Calculated properties

| Crystal | Symmetry | System | Method | Remark | Result | lab value |
|---|---|---|---|---|---|---|
| InB4Sb5 | R3m | - | PET-OMAD-S (machine-learned potential) | - | volume 20.6 Å³/atom | - |
| rock-salt LaP | - | ε_biax = +3% in the (001) plane | PBEsol | doubtful | density of states within about 0.2 eV of the Fermi level 0.101 states/eV per atom | - |
| theta-TaN | - | - | optB88-vdW | - | lowest optical phonon at the zone centre (negative if imaginary) 510.8 cm⁻¹ | - |
| Ru3Pd2Ge2Si3 | Cmmm, No. 65 | P = 3 GPa | WC | doubtful | density of states within about 0.2 eV of the Fermi level 0.313 states/eV per atom | - |
| W4S3O5 | - | 2D sheet | PBEsol | doubtful | electron affinity 3.81 eV | - |
| InGa2N3 | I-4m2, No. 119 | ε_biax = -2% in the (001) plane | GW (G0W0@PBE) | - | theoretical smallest direct gap 1.474 eV | - |
| Al2S3 | R-3c, No. 167 | - | PBEsol | - | volume 17.1 Å³/atom | - |
| Cd2InVAs4 | I-4 | - | PET-OMAD-S (machine-learned potential) | - | lowest optical phonon at the zone centre (negative if imaginary) 40.50 cm⁻¹ | - |
| rutile GeO2 | P42/mnm | - | PBE | - | theoretical smallest direct gap 1.242 eV | optical gap 5.35 eV (rutile, direct-allowed transition) |
| CrPdOSe | Pm, No. 6 | +3% [100] uniaxial strain, lateral dimensions fixed | PET-OMat-S (machine-learned potential) | doubtful: it relaxed to a cell whose proportions differ from the given one's by over 8% | energy relative to the unstrained cell 5.146 meV/atom; uniaxial stress, positive in tension 3.214 GPa | - |
| Al2NCl | - | 2D sheet, in-plane εxx = εyy = +3% | PBEsol | - | ionization potential 5.37 eV | - |
| LuNbO4 | P21, No. 4 | - | PBE | - | electron effective mass 1.74 m_e | - |